Simulation summary

formula  space group  system  functional  result
Ba2SrCaTe4  P2/m  holes  r2SCAN with spin–orbit coupling  Seebeck coefficient at 300 K and a carrier concentration of 1e+18 cm⁻³ 458 μV K⁻¹; Seebeck coefficient at 300 K and a carrier concentration of 1e+19 cm⁻³ 268 μV K⁻¹; Seebeck coefficient at 300 K and a carrier concentration of 1e+20 cm⁻³ 109 μV K⁻¹; Seebeck coefficient at 300 K and a carrier concentration of 1e+21 cm⁻³ 32 μV K⁻¹
TbPtSb  F-43m  -  r2SCAN  Tb phonon band center 125 cm⁻¹; Pt phonon band center 91 cm⁻¹; Sb phonon band center 132 cm⁻¹
half-Heusler BiNiGd  -  -  r2SCAN and HSE06  strongest IR peak position 155 cm⁻¹; integrated molar absorption coefficient of the strongest IR band 281 km/mol; infrared intensity sum 285 km/mol; wavenumber of the highest-lying longitudinal polar phonon 167 cm⁻¹
CdAg2GeS4  #31  -  r2SCAN  elastic stiffness C44 12.9 GPa; elastic stiffness C55 14.4 GPa; elastic stiffness C66 13.3 GPa